Relaxed structures from a DFT study of an Al vacancy near the interface of SiO2 on the polar faces of Al0.25Ga0.75N

They can include metastable forms and reference structures, such as a clean host or a free molecule. Learned potentials proposed many of the starting structures, and made any amorphous part.

A periodic cell (Al19Ga59H6N75O73Si33, charge -4, net moment 1 μB), relaxed in r2SCAN:
265
Lattice="11.4786 0 0 -0.4415 11.4701 0 0.8757 -0.6175 24.9292" pbc="T T T"
N 2.31 8.819 0.416
N 8.508 7.146 0.479
N 4.647 11.039 0.56
N 9.425 4.129 0.652
N 6.259 4.863 0.723
N 3.32 5.683 0.697
N 0.183 6.418 0.686
N 5.432 7.909 0.667
N 1.898 0.396 0.841
N 7.251 1.879 0.845
N 1.054 3.365 0.831
N 10.777 9.545 0.83
N 7.81 10.314 0.83
N 10.398 1.107 0.909
N 4.153 2.66 0.926
Ga 10.316 7.688 1.24
Ga 4.107 9.279 1.224
Ga 3.768 0.814 1.322
Ga 11.175 4.675 1.343
Ga 8.053 5.377 1.26
Ga 1.945 7.008 1.272
Ga 7.237 8.494 1.316
Al 1.076 10.042 1.285
Ga 6.809 0.064 1.359
Ga 9.037 2.37 1.409
Ga 2.81 3.942 1.423
Al 5.042 6.148 1.372
Al 9.511 10.831 1.444
Al 0.616 1.632 1.46
Ga 5.929 3.139 1.493
N 8.064 5.418 3.231
N 2.006 6.986 3.243
N 10.309 7.695 3.204
N 4.138 9.2 3.21
N 1.136 9.958 3.185
N 6.803 0.068 3.292
N 3.756 0.83 3.276
N 0.656 1.62 3.311
N 9.008 2.382 3.339
N 2.838 3.971 3.344
N 11.2 4.664 3.275
N 5.039 6.19 3.263
N 7.188 8.461 3.251
N 9.481 10.772 3.302
N 5.937 3.182 3.393
Ga 1.98 0.3 3.892
Ga 10.357 1.098 3.948
Ga 9.425 4.186 3.944
Al 6.353 4.948 3.928
Al 3.293 5.721 3.914
Ga 0.199 6.455 3.894
Ga 8.551 7.194 3.899
Al 5.453 7.962 3.877
Al 2.416 8.733 3.888
Ga 10.818 9.474 3.882
Ga 7.695 10.252 3.925
Ga 4.603 10.992 3.933
Ga 7.24 1.853 3.975
Ga 4.153 2.628 3.96
Ga 1.063 3.411 3.959
N 1.974 0.31 5.815
N 6.372 4.938 5.808
N 3.268 5.724 5.796
N 8.575 7.21 5.837
N 5.455 7.995 5.768
N 2.449 8.709 5.791
N 10.821 9.482 5.815
N 10.359 1.086 5.868
N 7.23 1.815 5.894
N 4.152 2.624 5.882
N 1.032 3.416 5.878
N 9.487 4.188 5.878
N 0.235 6.417 5.852
N 7.671 10.287 5.858
N 4.636 10.978 5.878
Al 1.979 6.963 6.448
Al 6.806 0.059 6.488
Ga 3.734 0.811 6.506
Ga 0.662 1.591 6.495
Ga 9.017 2.372 6.479
Ga 5.935 3.159 6.518
Ga 2.819 3.935 6.483
Al 11.228 4.669 6.486
Ga 8.118 5.437 6.546
Ga 5.048 6.21 6.515
Ga 10.354 7.708 6.486
Ga 7.225 8.476 6.492
Al 4.181 9.22 6.485
Ga 1.114 9.995 6.486
Ga 9.477 10.749 6.475
N 6.823 0.078 8.349
N 1.993 6.939 8.32
N 3.694 0.861 8.426
N 0.693 1.548 8.422
N 9.017 2.363 8.384
N 2.846 3.889 8.403
N 11.231 4.634 8.359
N 10.349 7.726 8.415
N 7.218 8.45 8.416
N 4.241 9.185 8.365
N 1.136 10.063 8.413
N 9.498 10.737 8.4
N 5.906 3.189 8.455
N 8.079 5.413 8.489
N 5.101 6.185 8.46
Ga 10.355 1.087 8.98
Al 4.151 2.639 8.967
Ga 0.21 6.435 8.987
Ga 7.688 10.245 8.997
Al 1.994 0.321 9.084
Ga 7.245 1.858 9.06
Ga 1.077 3.353 9.08
Ga 9.462 4.138 9.059
Ga 3.318 5.671 9.061
Ga 8.574 7.22 9.14
Ga 2.467 8.742 9.072
Ga 10.873 9.491 9.094
Ga 4.615 10.992 9.081
Al 6.354 4.924 9.175
Al 5.509 7.95 9.169
N 4.101 2.719 10.796
N 10.342 1.105 10.885
N 0.239 6.399 10.9
N 2.278 8.634 10.913
N 7.73 10.258 10.915
N 4.65 11.175 10.931
N 1.994 0.353 11.013
N 7.331 1.888 10.988
N 1.029 3.255 11.024
N 9.484 4.063 10.969
N 3.259 5.685 11.032
N 5.703 7.782 10.966
N 6.37 4.841 11.121
N 8.68 7.199 11.066
N 10.88 9.548 11.056
Al 1.952 6.947 11.27
Ga 3.824 0.926 11.415
Ga 9.489 10.776 11.352
Ga 6.803 0.067 11.538
Ga 11.248 4.632 11.547
Al 0.585 1.475 11.621
Al 9.054 2.33 11.598
Ga 5.863 3.018 11.578
Ga 2.801 3.873 11.667
Ga 8.194 5.387 11.652
Ga 10.445 7.718 11.731
Ga 7.277 8.481 11.684
Ga 1.287 9.984 11.715
Ga 5.05 6.235 11.777
O 5.106 2.041 13.069
O 11.656 0.906 13.234
H 2.771 3.796 13.195
H 10.669 7.811 13.245
O 7.027 -0.007 13.318
O 9.303 2.082 13.301
O 11.381 5.075 13.314
O 8.672 5.245 13.406
O 7.583 8.93 13.457
O 1.717 9.808 13.505
O 4.948 6.081 13.645
Si 10.26 1.026 14.056
Si 7.472 10.397 14.105
Si 10.063 5.247 14.197
O 9.032 11.034 14.165
Si 5.19 2.333 14.647
O 3.225 7.816 14.575
Si 2.706 9.357 14.66
O 4.035 10.301 14.731
O 6.357 3.484 14.795
Si 4.075 6.48 14.924
O 3.727 2.812 15.182
O 10.07 6.583 15.178
O 10.104 4.066 15.307
O 2.937 5.343 15.269
O 6.643 10.331 15.537
O 5.581 1.075 15.586
O 10.651 1.52 15.564
O 1.126 3.334 15.733
Si 5.141 10.93 15.725
Si 2.667 3.846 15.815
O 7.694 5.671 15.906
Si 11.044 3.014 16.048
Si 7.071 4.154 16.069
O 1.963 9.465 16.111
O 4.96 6.681 16.345
Si 8.915 6.72 16.27
O 8.601 8.315 16.514
O 10.896 9.69 16.667
O 8.079 3.088 16.753
O 5.873 4.356 17.156
O 4.638 10.565 17.239
Si 0.9 9.386 17.28
Si 9.429 9.458 17.317
O 2.944 3.864 17.398
O 10.574 3.108 17.629
Si 5.511 5.854 17.648
O 8.555 10.809 17.558
O 9.405 6.234 17.748
O 0.921 7.917 18.015
Si 9.006 3.022 18.08
O 1.293 10.531 18.387
O 6.845 6.358 18.494
O 4.332 5.698 18.75
Si 5.228 -0.448 18.77
Si 3.093 4.649 18.77
O 9.812 9.006 18.841
Si 8.357 0.074 18.873
O 8.756 1.632 18.858
Si 8.351 5.836 18.911
O 6.777 -0.082 18.996
O 4.376 0.919 19.033
O 8.507 4.222 19.077
O 1.773 5.544 19.062
Si 1.304 7.066 19.344
O 4.329 9.779 19.737
O 3.353 3.447 19.815
Si 1.583 -0.347 19.889
O 2.531 7.84 20.05
O 2.046 1.197 20.059
Si 3.543 1.864 20.068
Si 9.839 9.903 20.196
O 8.525 10.829 20.205
O 8.817 6.544 20.283
O 11.501 6.897 20.332
O 11.08 10.934 20.325
Si 3.21 9.14 20.729
O 2.07 10.28 20.906
Si 10.095 7.156 21.068
O 9.915 8.75 21.308
O 4.386 1.869 21.442
O 5.814 -0.294 22.054
O 3.656 8.669 22.223
O 10.064 6.458 22.548
Si 5.27 1.124 22.554
O 6.163 8.606 23.118
O 5.365 4.159 23.2
O 11.481 4.285 23.237
O 1.582 7.291 23.2
O 6.466 1.908 23.32
O 10.252 1.9 23.33
O 8.792 4.054 23.338
O 2.773 4.677 23.313
O 7.402 6.228 23.384
O 1.567 0.851 23.455
O 4.691 6.581 23.508
Si 2.716 8.363 23.544
Ga 6.033 10.344 23.519
O 7.784 10.876 23.521
O 8.731 8.311 23.58
O 10.353 10.328 23.58
O 4.137 0.635 23.678
Ga 7.032 3.687 23.723
Ga 1.212 5.554 23.678
Si 8.95 6.726 23.696
O 2.009 9.843 23.652
Si 10.23 3.441 23.771
Si 4.223 5.045 23.835
Si 6.155 7.217 23.829
Ga 11.306 0.568 23.875
Si 2.733 -0.077 24.017
Si 8.886 9.842 23.997
H 8.092 1.23 24.749
H 1.959 2.737 24.736
H 11.598 9.017 24.739
H 5.113 2.079 24.842

A periodic cell (Al19Ga59H6N75O73Si33, charge +1), relaxed in r2SCAN:
265
Lattice="11.4786 0 0 -0.4415 11.4701 0 0.8757 -0.6175 24.9292" pbc="T T T"
N 8.509 7.173 0.51
N 2.319 8.837 0.455
N 4.647 11.067 0.584
N 9.427 4.157 0.695
N 3.314 5.717 0.729
N 0.178 6.446 0.716
N 5.438 7.937 0.694
N 6.26 4.895 0.751
N 1.901 0.421 0.873
N 10.399 1.129 0.938
N 7.252 1.912 0.869
N 4.155 2.7 0.943
N 1.054 3.395 0.858
N 10.773 9.561 0.857
N 7.812 10.332 0.86
Ga 10.314 7.711 1.243
Ga 4.114 9.307 1.212
Ga 6.817 0.091 1.338
Ga 3.768 0.853 1.296
Ga 11.177 4.702 1.347
Ga 8.05 5.402 1.26
Ga 1.941 7.033 1.268
Ga 7.24 8.52 1.309
Al 1.073 10.069 1.275
Ga 9.042 2.393 1.41
Ga 2.809 3.974 1.427
Al 5.04 6.175 1.377
Al 0.617 1.658 1.465
Ga 5.93 3.172 1.496
Al 9.513 10.856 1.45
N 10.312 7.726 3.233
N 4.14 9.234 3.226
N 1.132 9.987 3.201
N 6.816 0.097 3.295
N 3.754 0.866 3.276
N 0.659 1.649 3.335
N 11.206 4.698 3.299
N 8.069 5.453 3.257
N 5.037 6.22 3.284
N 2.004 7.016 3.262
N 7.196 8.487 3.267
N 9.486 10.798 3.329
N 9.014 2.413 3.361
N 5.939 3.211 3.412
N 2.837 3.999 3.366
Ga 1.985 0.328 3.871
Ga 10.36 1.128 3.94
Ga 4.153 2.658 3.943
Ga 9.431 4.22 3.931
Al 6.353 4.978 3.919
Al 3.291 5.75 3.903
Ga 0.203 6.487 3.885
Ga 8.554 7.225 3.896
Al 5.458 7.99 3.853
Al 2.413 8.764 3.869
Ga 10.824 9.505 3.877
Ga 7.698 10.281 3.907
Ga 4.61 11.041 3.889
Ga 7.244 1.883 3.956
Ga 1.063 3.442 3.954
N 1.981 0.331 5.825
N 6.368 4.975 5.825
N 3.264 5.755 5.815
N 5.459 8.024 5.777
N 2.445 8.742 5.802
N 10.83 9.515 5.846
N 4.65 11.04 5.849
N 10.362 1.117 5.887
N 7.236 1.855 5.893
N 4.152 2.656 5.89
N 1.031 3.451 5.895
N 9.493 4.234 5.888
N 0.242 6.46 5.878
N 8.577 7.25 5.866
N 7.673 10.313 5.878
Ga 9.017 2.418 6.44
Al 1.984 6.994 6.433
Al 4.185 9.294 6.376
Al 6.812 0.105 6.46
Ga 3.739 0.844 6.479
Ga 0.676 1.621 6.465
Ga 5.936 3.184 6.49
Ga 2.819 3.957 6.46
Al 11.232 4.713 6.479
Ga 8.121 5.467 6.521
Ga 5.037 6.233 6.473
Ga 10.361 7.741 6.477
Ga 7.225 8.51 6.462
Ga 1.121 10.03 6.469
Ga 9.48 10.781 6.454
N 6.841 0.127 8.348
N 4.245 9.302 8.253
N 3.702 0.884 8.425
N 0.72 1.565 8.415
N 9.02 2.422 8.362
N 2.843 3.905 8.405
N 11.246 4.705 8.384
N 2.021 6.983 8.366
N 10.347 7.763 8.446
N 9.502 10.761 8.423
N 5.909 3.224 8.454
N 8.076 5.455 8.492
N 5.075 6.225 8.502
N 7.175 8.473 8.469
N 1.169 10.065 8.485
Ga 10.366 1.151 8.884
Al 4.157 2.656 8.945
Al 5.411 8.034 8.924
Ga 2.539 8.784 8.907
Ga 7.264 1.912 9.038
Ga 1.07 3.381 9.042
Ga 9.469 4.183 9.033
Ga 0.23 6.498 8.996
Ga 7.676 10.285 8.96
Al 2.019 0.355 9.107
Al 6.356 4.947 9.131
Ga 3.29 5.637 9.084
Ga 8.568 7.242 9.095
Ga 10.882 9.522 9.077
Ga 4.636 11.084 9.051
N 10.349 1.19 10.79
N 4.121 2.69 10.777
N 4.508 7.842 10.755
N 3.292 8.126 10.755
N 0.327 6.584 10.944
N 7.736 10.294 10.914
N 4.666 11.109 10.93
N 7.343 1.931 10.995
N 0.974 3.303 11
N 9.49 4.128 10.957
N 2.004 0.427 11.067
N 6.351 4.93 11.104
N 3.189 5.499 11.127
N 8.64 7.221 11.055
N 10.882 9.599 11.083
Ga 9.498 10.898 11.206
Ga 3.894 0.918 11.481
Al 0.542 1.56 11.548
Ga 11.248 4.704 11.542
Al 2.032 6.829 11.533
Ga 6.791 0.116 11.572
Al 9.078 2.371 11.579
Ga 5.855 3.023 11.57
Ga 2.755 3.704 11.708
Ga 8.189 5.388 11.682
Ga 10.494 7.765 11.785
Ga 4.921 5.992 11.877
Ga 7.763 8.655 11.855
Ga 0.812 10.472 12.152
O 5.095 1.974 13.029
O 11.636 0.466 13.055
O 9.496 1.947 13.216
H 2.673 3.462 13.211
O 1.807 9.406 13.223
O 7.08 0.005 13.329
O 11.417 5.213 13.272
H 10.437 7.915 13.307
O 8.714 5.236 13.389
O 7.481 8.9 13.571
O 5.046 6.055 13.676
Si 10.297 0.839 14.061
Si 10.101 5.227 14.208
Si 7.398 10.402 14.225
O 8.981 10.945 14.308
O 3.299 7.741 14.5
Si 5.186 2.291 14.632
Si 2.688 9.236 14.608
O 6.368 3.426 14.735
O 3.91 10.306 14.67
Si 4.131 6.42 14.971
O 3.728 2.781 15.127
O 10.16 3.928 15.154
O 2.977 5.29 15.188
O 10.1 6.518 15.206
O 10.875 1.42 15.439
O 5.538 1.022 15.552
O 6.487 10.27 15.563
O 1.166 3.328 15.686
Si 2.701 3.817 15.815
Si 4.991 10.895 15.755
O 7.719 5.601 15.856
O 1.817 9.372 15.947
Si 11.104 2.942 15.99
Si 7.08 4.096 16.037
Si 8.91 6.66 16.282
O 4.98 6.631 16.367
O 8.569 8.251 16.457
O 10.856 9.622 16.634
O 8.102 3.023 16.674
O 5.872 4.297 17.103
Si 0.862 9.332 17.246
O 4.443 10.54 17.232
Si 9.393 9.384 17.293
O 2.993 3.853 17.376
O 10.576 3.005 17.532
O 8.525 10.742 17.486
Si 5.532 5.774 17.681
O 9.417 6.183 17.743
Si 9.01 2.939 18.023
O 0.942 7.883 17.993
O 1.302 10.499 18.302
O 6.877 6.269 18.486
Si 8.317 0.001 18.807
O 8.739 1.552 18.783
Si 3.083 4.61 18.779
O 4.353 5.627 18.768
O 9.755 8.916 18.806
Si 4.724 10.993 18.77
O 6.734 -0.159 18.856
Si 8.383 5.755 18.919
O 8.538 4.138 19.021
O 1.762 5.51 19.014
O 4.372 0.91 19.062
Si 1.311 7.03 19.336
Si 1.546 -0.409 19.827
O 3.286 3.401 19.815
O 4.3 9.761 19.75
O 2.018 1.125 20.043
O 2.56 7.765 20.044
Si 3.497 1.826 20.089
Si 9.788 9.842 20.148
O 8.463 10.755 20.144
O 11.029 10.875 20.212
O 8.85 6.44 20.297
O 11.514 6.886 20.335
Si 3.178 9.096 20.721
O 1.986 10.185 20.861
Si 10.103 7.122 21.069
O 9.871 8.714 21.287
O 4.317 1.864 21.48
O 5.821 -0.254 22.054
O 3.633 8.678 22.232
Si 5.256 1.152 22.566
O 10.078 6.467 22.578
O 5.364 4.192 23.234
O 6.149 8.64 23.158
O 6.447 1.939 23.347
O 11.489 4.286 23.285
O 1.566 7.312 23.254
O 10.221 1.911 23.398
O 8.795 4.098 23.395
O 2.766 4.696 23.357
O 7.399 6.248 23.413
O 1.572 0.879 23.5
O 4.682 6.616 23.549
Ga 6.04 10.383 23.504
O 8.229 -0.562 23.577
O 8.724 8.325 23.614
Si 2.713 8.378 23.555
O 10.363 10.337 23.619
O 4.158 0.628 23.724
Ga 7.031 3.713 23.72
Ga 1.204 5.573 23.683
Si 8.953 6.738 23.705
O 2.01 9.856 23.706
Si 10.227 3.459 23.803
Si 6.156 7.241 23.843
Ga 11.306 0.583 23.88
Si 4.217 5.077 23.853
Si 2.737 -0.058 24.039
Si 8.889 9.857 24.013
H 8.099 1.269 24.772
H 1.957 2.767 24.761
H 11.589 9.035 24.764
H 5.126 2.129 24.857

A periodic cell (Al19Ga59H6N75O73Si33, charge +1), relaxed in r2SCAN:
265
Lattice="11.4786 0 0 -0.4415 11.4701 0 0.8757 -0.6175 24.9292" pbc="T T T"
N 8.537 7.17 0.508
N 2.351 8.832 0.456
N 4.679 11.072 0.577
N 9.461 4.158 0.686
N 6.291 4.898 0.75
N 3.348 5.716 0.724
N 0.21 6.443 0.709
N 5.466 7.944 0.69
N 1.094 3.401 0.85
N 10.804 9.563 0.842
N 1.939 0.43 0.874
N 10.437 1.137 0.924
N 7.284 1.918 0.863
N 4.193 2.704 0.945
N 7.844 10.344 0.857
Ga 10.348 7.713 1.227
Ga 4.147 9.313 1.207
Ga 6.847 0.099 1.331
Ga 3.806 0.859 1.294
Ga 11.212 4.701 1.339
Ga 8.084 5.401 1.254
Ga 1.973 7.029 1.261
Ga 7.273 8.529 1.297
Al 1.105 10.076 1.258
Ga 9.077 2.395 1.399
Ga 2.847 3.977 1.428
Al 5.074 6.18 1.371
Al 9.551 10.864 1.434
Al 0.654 1.667 1.456
Ga 5.966 3.178 1.499
N 8.107 5.458 3.248
N 2.044 7.018 3.248
N 10.353 7.732 3.212
N 4.181 9.244 3.219
N 1.173 10.002 3.18
N 6.852 0.109 3.29
N 3.801 0.876 3.278
N 0.705 1.663 3.323
N 11.245 4.7 3.289
N 5.079 6.231 3.278
N 7.239 8.5 3.25
N 9.532 10.813 3.309
N 9.051 2.42 3.352
N 5.978 3.22 3.418
N 2.883 4.009 3.368
Al 5.505 8.003 3.838
Al 2.445 8.772 3.846
Ga 2.028 0.34 3.858
Ga 10.408 1.143 3.923
Ga 4.193 2.667 3.948
Ga 1.108 3.452 3.949
Ga 9.47 4.227 3.92
Al 6.394 4.99 3.913
Al 3.335 5.763 3.901
Ga 0.241 6.492 3.869
Ga 8.596 7.235 3.876
Ga 10.867 9.513 3.85
Ga 7.746 10.295 3.881
Ga 4.652 11.046 3.889
Ga 7.285 1.891 3.953
N 2.042 0.358 5.813
N 6.413 4.991 5.823
N 3.321 5.776 5.816
N 8.624 7.263 5.839
N 5.519 8.046 5.757
N 2.471 8.749 5.758
N 10.881 9.528 5.804
N 7.735 10.342 5.841
N 10.424 1.146 5.867
N 7.279 1.864 5.9
N 4.199 2.67 5.908
N 1.088 3.469 5.89
N 9.534 4.245 5.877
N 0.28 6.464 5.851
N 4.699 11.038 5.866
Al 4.198 9.27 6.344
Al 6.88 0.103 6.446
Ga 9.072 2.429 6.428
Al 2.015 7.013 6.417
Ga 10.409 7.759 6.449
Ga 7.297 8.548 6.436
Ga 9.548 10.802 6.416
Ga 3.793 0.854 6.467
Ga 0.735 1.642 6.46
Ga 5.986 3.206 6.482
Ga 2.867 3.986 6.468
Al 11.277 4.721 6.463
Ga 8.171 5.489 6.508
Ga 5.098 6.27 6.464
Ga 1.165 10.049 6.451
N 4.218 9.235 8.206
N 2.034 6.987 8.32
N 6.909 0.11 8.363
N 0.808 1.602 8.417
N 9.064 2.424 8.351
N 2.913 3.947 8.427
N 11.283 4.689 8.364
N 10.396 7.783 8.402
N 7.285 8.551 8.419
N 1.207 10.132 8.412
N 9.604 10.807 8.351
N 3.809 0.879 8.476
N 5.96 3.253 8.464
N 8.12 5.476 8.48
N 5.163 6.301 8.511
Ga 10.44 1.162 8.886
Al 4.216 2.685 8.943
Al 5.518 8.116 8.893
Ga 4.682 10.976 8.854
Ga 7.308 1.916 8.981
Ga 9.506 4.194 9.013
Ga 3.363 5.741 9.021
Ga 0.246 6.493 8.969
Ga 2.49 8.788 9.011
Ga 10.939 9.551 9.05
Ga 7.866 10.334 9.006
Al 2.087 0.373 9.089
Ga 1.122 3.409 9.05
Al 6.403 4.992 9.121
Ga 8.627 7.276 9.072
N 5.387 10.266 10.644
N 5.719 9.063 10.66
N 10.422 1.256 10.76
N 4.171 2.771 10.789
N 9.488 4.134 10.936
N 0.289 6.497 10.907
N 2.51 8.714 10.886
N 7.332 1.883 10.961
N 1.051 3.314 11.046
N 3.291 5.753 11.046
N 8.625 7.276 11.019
N 11.038 9.578 11.002
N 8.095 10.395 10.973
N 2.103 0.419 11.132
N 6.376 4.924 11.133
Al 2.005 7.064 11.274
Al 9.112 2.384 11.536
Ga 5.925 3.018 11.531
Ga 11.251 4.72 11.538
Ga 9.838 10.95 11.47
Ga 7.144 0.082 11.593
Al 0.564 1.528 11.605
Ga 2.755 3.961 11.636
Ga 8.242 5.46 11.651
Ga 10.485 7.799 11.719
Ga 7.555 8.699 11.724
Ga 1.378 9.958 11.722
Ga 3.604 1.326 11.83
Ga 4.923 5.781 12.036
O 11.348 0.49 13.005
O 4.942 1.849 13.056
H 2.979 3.813 13.148
O 9.219 1.943 13.212
H 10.462 7.887 13.246
O 6.852 -0.109 13.325
O 11.359 5.123 13.295
O 8.649 5.229 13.373
O 7.411 8.876 13.506
O 1.619 9.67 13.496
O 4.992 6.063 13.776
Si 10.096 0.877 14.054
Si 10.034 5.221 14.198
Si 7.28 10.329 14.217
O 8.802 10.98 14.336
O 3.205 7.77 14.542
Si 5.07 2.242 14.685
O 6.249 3.384 14.691
Si 2.598 9.282 14.697
O 3.866 10.31 14.716
Si 4.017 6.463 15.039
O 3.594 2.752 15.097
O 10.041 3.944 15.178
O 10.025 6.52 15.186
O 2.91 5.284 15.253
O 10.735 1.451 15.409
O 5.47 1.012 15.617
O 6.415 10.233 15.587
O 1.063 3.334 15.692
Si 2.601 3.804 15.845
O 7.63 5.598 15.821
Si 4.932 10.868 15.804
Si 10.993 2.951 15.989
Si 6.985 4.096 15.991
O 1.859 9.356 16.118
Si 8.835 6.65 16.262
O 4.876 6.678 16.426
O 8.515 8.242 16.468
O 7.986 3.019 16.657
O 10.821 9.604 16.658
O 5.758 4.31 17.03
Si 0.81 9.322 17.319
Si 9.349 9.373 17.301
O 4.386 10.519 17.275
O 2.914 3.776 17.401
O 10.471 2.998 17.532
O 8.47 10.723 17.497
Si 5.447 5.765 17.687
O 9.329 6.147 17.72
Si 8.902 2.925 18.008
O 0.868 7.867 18.055
O 1.212 10.493 18.386
O 6.798 6.241 18.486
Si 8.255 -0.021 18.814
O 8.642 1.538 18.766
Si 3.011 4.557 18.798
O 4.287 5.561 18.784
O 9.711 8.917 18.821
Si 4.665 10.971 18.808
O 6.675 -0.19 18.886
Si 8.308 5.732 18.91
O 8.435 4.115 19.015
O 1.698 5.473 19.015
O 4.31 0.887 19.097
Si 1.265 6.993 19.365
O 3.2 3.362 19.848
O 4.238 9.737 19.779
Si 1.485 -0.443 19.917
Si 3.454 1.797 20.142
O 2.531 7.705 20.074
O 1.986 1.078 20.16
Si 9.729 9.829 20.172
O 8.41 10.75 20.154
O 8.801 6.411 20.283
O 10.967 10.86 20.306
O 11.472 6.85 20.364
Si 3.133 9.047 20.744
O 1.921 10.108 20.916
Si 10.049 7.094 21.063
O 9.796 8.681 21.292
O 4.331 1.874 21.497
O 5.845 -0.248 22.045
O 3.641 8.651 22.241
Si 5.283 1.155 22.567
O 10.055 6.443 22.569
O 6.165 8.639 23.148
O 5.39 4.189 23.228
O 6.477 1.939 23.347
O 11.513 4.289 23.27
O 1.573 7.316 23.27
O 10.255 1.909 23.387
O 8.819 4.089 23.394
O 2.793 4.695 23.352
O 7.41 6.242 23.417
O 1.608 0.873 23.491
O 4.703 6.613 23.548
Ga 6.068 10.383 23.491
O 8.256 -0.564 23.565
O 8.736 8.32 23.636
Si 2.734 8.367 23.57
O 10.389 10.333 23.61
O 4.195 0.625 23.731
Ga 7.057 3.714 23.719
Ga 1.23 5.569 23.678
Si 8.961 6.732 23.713
O 2.046 9.852 23.728
Si 10.256 3.457 23.794
Si 4.245 5.073 23.849
Si 6.173 7.245 23.84
Ga 11.34 0.58 23.864
Si 2.773 -0.057 24.042
Si 8.915 9.858 24.01
H 11.62 9.034 24.75
H 8.126 1.279 24.766
H 2.002 2.777 24.753
H 5.165 2.132 24.859
